Calculated properties

HSE gives wurtzite Al0.75Sc0.25N with 4.17% Ca and 4.17% Hf on the cation sublattice (stress-free, one quasi-random Al32Sc12Hf2Ca2N48 cell) (remark: the same calculation in r2SCAN+rVV10 missed its lab check) an optical permittivity perpendicular to c of 4.74 and an optical permittivity along c of 4.95.
HSE06 on r²SCAN geometries predicts that a Zn atom (with a share of the trapped electrons; neighbours O at 1.98, 1.99 and 2.04 Å; nearest metal Ga at 2.42 Å; 2.37 Å from the defect) at interstitial H (charge -1; as a hydroxyl; nearest metals Zn at 2.4 Å, Zn at 2.4 Å, Zn at 2.5 Å, In at 2.8 Å and In at 2.9 Å) in In-Ga-Zn oxide (amorphous, 3:1:2 metal atomic ratio) (remark: such values missed their lab check; a learned potential made the glass; metals trap two of the electrons, and in HSE06 such forms are almost never as stable as charge +1; the sign means little, as η is near 1) has a quadrupole coupling C_Q of ⁶⁷Zn of -12.8 MHz and a field-gradient asymmetry η of 0.84.